Within GGA-PBEsol, In3Au6Bi2Sb (space group Cm, monoclinic) is found to have a ΔH_mix relative to InAu2Sb (R3m) and InAu2Bi (R3m) of 0.676 meV per atom.